Computed values

crystal & symmetry & system & theory & result & experiment \\
\hline
Sb4Se3Te3 & P-1 & - & GGA-PBEsol & lattice constant a 4.139 Å; lattice constant b 7.122 Å; lattice constant c 10.21 Å & - \\
monoclinic GaIn$_4$Te$_5$ & C2/m, No. 12 & - & GGA-PBEsol & lattice constant a 14.26 Å; lattice constant b 4.292 Å; lattice constant c 10.54 Å; density 6.907 g/cm³; mean distance to the nearest neighbour 3.013 Å; β of the conventional cell 119.6 ° & - \\
Ta4SeS & P4mm & - & GGA-PBEsol & lattice constant a 3.329 Å; lattice constant c 9.418 Å; density 13.28 g/cm³; mean distance to the nearest neighbour 2.634 Å; shortest distance between two atoms 2.530 Å & - \\
nickel bromide & - & Te at the Br position in a sheet, 1/24 substitution & r²SCAN & lattice constant a 3.665 Å; height between the outermost atoms 2.977 Å; mean distance from the doped site to its 3 nearest neighbours 2.614 Å; change in area per atom -0.003 % & - \\
InAlS3 & R3c & - & GGA-PBE & lattice constant a 6.366 Å; lattice constant c 17.03 Å & - \\
orthorhombic Cd$_4$S$_3$Se & Amm2, No. 38 & - & GGA-PBE & lattice constant a 4.241 Å; lattice constant b 8.489 Å; lattice constant c 12.00 Å & - \\
Ge3C & P-4m2 & Ga substituting for Ge (site 2 of 4), 8.33% Ga & GGA-PBEsol & lattice constant a 3.574 Å; lattice constant c 10.56 Å; mean distance from the doped site to its 4 nearest neighbours 2.131 Å; change in volume per atom -0.033 % & - \\
sudburyite (palladium antimonide) & P6$_3$/mmc, No. 194 & Zn at the Pd position, 1/16 substitution & GGA-PBEsol & lattice constant a 4.116 Å; lattice constant c 5.522 Å; mean distance from the doped site to its 8 nearest neighbours 2.765 Å; change in volume per atom 0.412 % & - \\
Hf3Se5Te & - & sheet & GGA-PBE & lattice constant a 3.819 Å; lattice constant b 10.05 Å; mean distance to the nearest neighbour 2.700 Å; height between the outermost atoms 3.460 Å; mean distance from Te to its 3 nearest neighbours 2.904 Å & - \\
trigonal Ge$_2$SbScTe$_5$ & P3m1, No. 156 & Pb at the Sb position, 1/4 substitution & rev-vdW-DF2 & lattice constant a 4.203 Å; lattice constant c 17.25 Å; mean distance from the doped site to its 6 nearest neighbours 3.200 Å; change in volume per atom 0.564 % & - \\
rhombohedral AuZn & R$\bar{3}$m, No. 166 & - & GGA-PBEsol & lattice constant a 4.423 Å; lattice constant c 5.428 Å; density 14.21 g/cm³; mean distance to the nearest neighbour 2.709 Å; mean distance from Zn to its 8 nearest neighbours 2.710 Å & - \\
trigonal Ga$_2$InSb$_3$ & P3m1, No. 156 & - & GGA-PBEsol & lattice constant a 4.419 Å; lattice constant c 10.85 Å; density 5.607 g/cm³; mean distance to the nearest neighbour 2.674 Å; shortest distance between two atoms 2.644 Å & - \\
trigonal Ge$_{11}$Pb & P3m1, No. 156 & Sb at the Pb position, 1/4 substitution & GGA-PBEsol & lattice constant a 4.064 Å; lattice constant c 20.23 Å; mean distance from the doped site to its 4 nearest neighbours 2.644 Å; change in volume per atom -0.081 % & - \\
AuGa & C2 & - & GGA-PBEsol & lattice constant a 3.552 Å; lattice constant b 7.402 Å; lattice constant c 2.815 Å; density 11.96 g/cm³; mean distance to the nearest neighbour 2.655 Å; mean distance from Au to its 8 nearest neighbours 2.713 Å & - \\
tetragonal NiP$_4$Si$_3$ & I$\bar{4}$2m, No. 121 & Ga at the Si position (site 1 of 2), 1/12 substitution & DFT-LDA & lattice constant a 5.143 Å; lattice constant c 10.37 Å; mean distance from the doped site to its 4 nearest neighbours 2.322 Å; change in volume per atom 0.677 % & - \\
tetragonal LaC2 & I4/mmm & N substituting for C, 1 in 16 & r²SCAN & lattice constant a 3.939 Å; lattice constant c 6.542 Å; mean distance from the doped site to its nearest neighbour 1.275 Å; change in volume per atom -1.037 % & - \\
rhombohedral Ga$_3$InO$_6$ & R3, No. 146 & Si at the Ga position (site 3 of 3), 1/12 substitution & GGA-PBEsol & lattice constant a 5.145 Å; lattice constant c 13.65 Å; mean distance from the doped site to its 6 nearest neighbours 1.851 Å; change in volume per atom 0.007 % & - \\
α-tin & Fd$\bar{3}$m, No. 227 & - & GGA-PBE & lattice constant a 6.653 Å; density 5.355 g/cm³; mean distance to the nearest neighbour 2.881 Å; shortest distance between two atoms other than H 2.881 Å & a = 6.49 Å (grey, 293 K), density = 5.77 g/cm³ (α (gray tin, diamond cubic)) \\
thortveitite-type cadmium pyrovanadate & - & F at the O position (site 1 of 3), 1/21 substitution & GGA-PBE & lattice constant a 6.903 Å; lattice constant b 9.292 Å; lattice constant c 5.133 Å; mean distance from the doped site to its 2 nearest neighbours 1.971 Å; change in volume per atom -0.143 % & - \\
orthorhombic GeO$_8$Sn$_3$ & Immm, No. 71 & In at the Sn position (site 1 of 2), 1/6 substitution & GGA-PBEsol & lattice constant a 6.290 Å; lattice constant b 6.645 Å; lattice constant c 6.705 Å; mean distance from the doped site to its 6 nearest neighbours 2.127 Å; change in volume per atom 1.434 % & - \\
tetragonal TaV$_2$ & I4$_1$/amd, No. 141 & with -1.5% equibiaxial strain applied parallel to (001) & GGA-PBEsol & lattice constant a 4.908 Å; lattice constant c 7.217 Å & - \\
trigonal GaInPSb & P3m1, No. 156 & - & GGA-PBEsol & lattice constant a 4.219 Å; lattice constant c 13.99 Å & - \\
rhombohedral MnNiO$_6$Ti$_2$ & R3, No. 146 & Au at the Ni position, 1/4 substitution & r²SCAN & lattice constant a 5.124 Å; lattice constant c 13.86 Å; mean distance from the doped site to its 6 nearest neighbours 2.491 Å; change in volume per atom 1.611 % & - \\
trigonal MoSe$_3$TeW & P3m1, No. 156 & - & PBE+D3(BJ) & lattice constant a 3.329 Å; lattice constant c 25.96 Å & - \\